| formula | case | functional | remark | BE(Pt 4f7/2) relative to the Fermi edge with single-line experimental calibration [eV] | EB(Pt 4f7/2) − EB(substrate Pt 4f7/2) [eV] | ΔBE_initial(Pt 4f7/2) vs. substrate peak [eV] | ΔBE_final(Pt 4f7/2) vs. substrate peak [eV] |
|---|---|---|---|---|---|---|---|
| clean Pt(111) surface | surface Pt atom (bonded to 9 Pt, and to Br of the adsorbate; level with the adsorbate-free surface's top heavy atom; one of 3 alike) beside reacted HBr (split into Br (on Pt) and H (on Pt)), coverage 0.94 per nm² | r2SCAN ΔSCF on r2SCAN+rVV10 geometries | other products may be lower | 70.98 | -0.08 | -0.22 | 0.14 |